{"compound": "Ti5Si3", "space_group": "P63/mcm", "system": "N trapped at a vacancy of Si, N next to 4 Ti", "method": "RPBE on rescaled r2SCAN geometries", "remark": "not checked against measurements; a site further from the vacancy may bind it more", "interstitial N–vacancy binding energy without zero-point correction (positive = attractive) [eV]": -0.91, "trapping energy of interstitial nitrogen at the vacancy (positive if trapping is favourable, including r2SCAN zero-point energy) [eV]": -0.88}
{"compound": "gas-phase dissociative ionization e⁻ + PdMe2(PMe3) → PdMe2 + PMe3⁺ + 2 e⁻", "method": "r2SCAN-D4//ωB97X-D3(BJ)", "remark": "not checked against measurements", "reaction threshold energy from thermochemistry at 0 K [eV]": 8.91}
{"compound": "thermal ALD of TiSi2 on Si/Ti-terminated C54-TiSi2(131) (axes a < b < c) from Ti(CH3)Cl3, then Si3H8", "system": "doses: 10 Pa for 2 s then 100 Pa for 10 s, with 5 s purges", "method": "a mean-field microkinetic model on RPBE//rev-vdW-DF2 (worse than guessing on published processes)", "remark": "this model missed its lab check; growth from the precursor alone may be false; the model has no sink for the precursor's carbon, so any that stays limits growth; saturation is unsure, as dense layers rebuild the surface; no growth of TiSi2, with solid C favoured; that may be false, as this functional puts deposition too far uphill", "net growth per cycle (GPC) of Si at 400 °C [atoms/nm²]": 0.00, "net growth per cycle (GPC) of Ti at 400 °C [atoms/nm²]": 0.00}
{"compound": "pristine TiN(100)", "system": "ordered monolayer of the thiol C7H8S (R-SH → RS* + ½ H2, R = benzyl), 3.2 molecules per square nanometre, with 2 in the computational cell", "method": "optB88-vdW on rev-vdW-DF2 geometries", "remark": "this kind of calculation missed its lab check; such changes were mostly too negative; noisy by about 0.05 eV", "work function change upon coating [eV]": 0.99}
{"compound": "wurtzite ZnO", "system": "Ag_{Zn}–H_{i} pair, charge +1, spin 1/2, about Cs symmetry, nucleus: H with 1 O at 0.97 Å and 1 Ag at 2.05 Å, part of the defect, 2.05 Å from the atom with the most spin", "method": "DD-PBE0 on HSE06 geometries", "remark": "sensitive to the k-mesh", "isotropic component of the ¹H hyperfine tensor [MHz]": 0.96, "axial component b of the ¹H hyperfine tensor (with A∥ = a + 2b) [MHz]": 2.75, "net unpaired spin inside the atomic Voronoi polyhedron [electrons]": -0.009}
{"compound": "Al(CH3)3 on Al/Ru-terminated RuAl(110)", "method": "r2SCAN+rVV10//rev-vdW-DF2", "remark": "the same calculation in rev-vdW-DF2 missed its lab check; the slab's lower magnetic state isn't used", "chemisorption or physisorption energy (negative if bound) [eV]": -2.16, "formation energy, ΔE_form, using solid Al, CH4 gas and H2 gas as references [eV]": 0.01}
{"compound": "HfSiO4", "space_group": "I41/amd", "system": "La on Hf's site next to P on Si's site, charge +1, spin 1/2, about C2v symmetry, nucleus: P with 4 O at 1.53 to 1.54 Å, part of the defect, 5.31 Å from the atom with the most spin", "method": "hybrid DFT (HSE06)", "net unpaired spin inside the atomic Voronoi polyhedron [electrons]": 0.000}
{"compound": "amorphous In-Ga-Zn oxide (In:Ga:Zn = 5:1:3)", "system": "Zn atom (bonded to 4 O; 3.04 Å from the defect) at interstitial H (charge -1; as H on metal; nearest metals In at 2.0 Å, In at 2.0 Å, Zn at 2.6 Å, Zn at 3.0 Å and Ga at 3.2 Å)", "method": "DFT (r2SCAN)", "remark": "not checked against measurements; a learned potential made the glass; usually not the lowest form at this charge; without the cell's charged background, about 0.2 eV higher per unit of positive charge; with the core hole its sign may differ", "initial-state Zn 1s core-level binding energy shift relative to the Zn average in the defect-free film [eV]": 0.22, "initial-state ΔBE(Zn 1s) vs. the same atom without the defect [eV]": 0.07}
{"compound": "Ti2CN", "space_group": "I41/amd, no. 141", "system": "one O atom captured by the C monovacancy, O with 6 NN Ti, one host atom moved: N_N → N_C, incl. E_f of the vacancy, O relative to O2(g), removed C relative to pure C", "method": "DFT (r2SCAN)", "remark": "not checked against measurements", "E_sol (no ZPE) [eV]": -3.67, "dissolution energy including zero-point vibrational energy [eV]": -3.65}
{"compound": "Ta2N", "space_group": "P-3m1", "system": "free-standing 0.79 nm diameter [0001] nanowire, 18 atoms per repeat, as Ta12N6", "method": "DFT (r2SCAN)", "remark": "magnetic here, unlike the bulk, perhaps spuriously", "average bond length change upon relaxation from the ideal cut [%]": -3.2, "largest center-to-center distance between atoms across the nanowire [Å]": 6.6}
{"compound": "amorphous In-Ga-Zn oxide (In:Ga:Zn = 1:3:6)", "system": "O atom (bonded to 1 In, 1 Ga and 2 Zn at 1.85 to 2.30 Å), defect-free, quenched sample 7", "method": "LAK on r2SCAN geometries", "remark": "such values missed their lab check; a learned potential made the glass", "¹⁷O quadrupole coupling constant (C_Q) [MHz]": -3.82}
{"compound": "monoclinic HfO2", "system": "Al_{Hf}–Al_{Hf} pair, N↑ − N↓ equivalent to 1 μB at q = +1 and 0 μB at q = 0", "method": "HSE06 + one-dimensional multiphonon theory", "remark": "the same atoms are lower as another defect; the host also self-traps holes; from an extrapolated curve; such values missed their lab check badly, and real capture can be far faster", "direct multiphonon hole capture cross-section at 450 K, charge state 0 [cm²]": 4.5e-15}
{"compound": "short-circuited Pt(001)/BaTiO3(001)/Pt(001) capacitor with a tetragonal P4mm film", "system": "17 cation planes, BaO-terminated, fcc Pt strained to the film, abrupt single-domain model, all outermost cations at the top interface replaced by Sr, P pointing away from the top interface, planes numbered from the interface P points away from", "method": "r2SCAN+rVV10", "remark": "not checked against measurements", "cation ⟨q_Bader⟩ in cation layer 7 [e]": 1.56, "cation ⟨q_Bader⟩ in cation layer 8 [e]": 2.28, "cation ⟨q_Bader⟩ in cation layer 9 [e]": 1.56, "cation ⟨q_Bader⟩ in cation layer 10 [e]": 2.28, "cation ⟨q_Bader⟩ in cation layer 11 [e]": 1.56, "cation ⟨q_Bader⟩ in cation layer 12 [e]": 2.28}
{"compound": "Si", "space_group": "Fd-3m, no. 227", "system": "Si-site O impurity at the 90-degree Shockley partial dislocation, Burgers vector 1/6⟨112⟩, line along ⟨110⟩, glide plane (111), core structure: glide set, with the double-period reconstruction, one defect per 15.4 Å of line", "method": "HSE06 on r2SCAN geometries", "remark": "the same calculation in r2SCAN missed its lab check", "Eb to the dislocation (Eb > 0 attractive), EF − E_VBM = 0.09 eV [eV]": 2.15, "Eb to the dislocation (Eb > 0 attractive), EF − E_VBM = 0.97 eV [eV]": 1.99}
{"compound": "β-Si3N4(0001) with 6.0 NH2 and 6.0 NH per nm²", "system": "band of the bend of NH bonded to two Si (the higher in wavenumber of 2 such; one mode per cell) at the reacting site before the step N-H* + Ru(EtCp)(dmpd) → N-Ru(EtCp)* + Hdmpd (dmpd = 2,4-dimethylpentadienyl), 1.5 nm² cell", "method": "DFT-PBEsol", "remark": "not checked against measurements", "infrared intensity per cell for polarization perpendicular to the surface [km/mol]": 8.0}
{"compound": "gaseous Cu(acac)(PMe3)⁺", "system": "cation of: (acetylacetonato)(trimethylphosphine)copper", "method": "ωB97M-V//ωB97X-D3(BJ)", "multiplicity of the electronic ground state": 2}
{"compound": "SiH2I2 + BCl3 → SiHClI2 + BHCl2 TS (ligand exchange, gas phase)", "system": "singlet PES", "method": "ωB97X-D3(BJ)", "forming B–H bond length [Å]": 1.31, "Mayer's bond order for the nascent boron-hydrogen bond": 0.47}
{"compound": "first intermediate of aqueous H2O2-driven oxidation of the Ge-Si bond of Ge(SiH3)(OH)2-SiH3, a SiGe cluster model", "system": "no further explicit waters, etchant at 1 mol/L, multistep oxidation; at this point: adduct", "method": "ωB97M-V/SMD//B3LYP-D4", "bond order (Wiberg) of the Ge–Si linkage to the departing fragment": 0.94, "IAO atomic charge at the Ge centre [e]": 0.84, "intrinsic atomic orbital (IAO) charge of the departing silicon [e]": 0.42}
{"compound": "Si monomer on bare InP(110)", "method": "rev-vdW-DF2", "remark": "the same calculation in r2SCAN+rVV10 missed its lab check on barriers; a lower route may have been missed; the adatom is metastable, as it's lower once it enters or rearranges the surface", "minimum activation energy for surface diffusion by hopping [eV]": 0.445, "activation energy for adatom hopping in the second easiest direction [eV]": 0.628}
{"compound": "the reaction chd* → cyclo[CH2CHCHCHCHCH]* + H* on Mo/Si-terminated tetragonal MoSi2(110)", "system": "chd: 1,3-cyclohexadiene", "method": "rev-vdW-DF2", "remark": "not checked against measurements", "energy change of the surface reaction, each species adsorbed on its own [eV]": 0.35}
{"compound": "wurtzite AlN", "space_group": "P63mc, no. 186", "system": "Ti_{Al}–H_{i} pair, N↑ − N↓ equivalent to 0 μB at q = 0 and 1 μB at q = -1", "method": "DFT (r2SCAN)", "ΔQ (0/-1) [amu^½ Å]": 0.86, "largest atomic displacement between the 0 and -1 charge states [Å]": 0.09}
{"compound": "cleavage of one H atom from adsorbed SiH2Br to form SiHBr* and H* on the Sc/Si termination of ScSi(010) (axes chosen so that c < a < b)", "method": "harmonic transition-state theory on optB88-vdW//rev-vdW-DF2", "remark": "the same calculation in rev-vdW-DF2 missed its lab check on barriers; a bond is so stretched that an adsorbate may be little more than its pieces; the saddle has no imaginary mode on a rigid slab", "log10(k1/s⁻¹), forward step, T = 200 °C": 5.9, "log10(k1/s⁻¹), forward step, T = 300 °C": 7.2, "log10(k1/s⁻¹), forward step, T = 400 °C": 8.0}
{"compound": "parallel bilayer of MoSi2N4 midway between AbBcBbA BcCaCcB and AbBcBbA CaAbAaC stacking", "system": "-2% in-plane biaxial strain, sites labeled bottom to top, uppercase for anions and lowercase for cations", "method": "r2SCAN+rVV10", "remark": "not checked against measurements", "total energy relative to AbBcBbA BcCaCcB stacking [meV per unit cell]": 10.73, "interlayer separation measured between the facing planes of atoms [Å]": 3.071}
{"compound": "NbC", "space_group": "Fm-3m, no. 225", "system": "Cr_{i} center", "method": "PBEsol on r2SCAN geometries", "remark": "not checked against measurements; the ideal crystal is unstable in this method", "dissolution energy of Cr, referenced to bulk Cr [eV]": 5.89}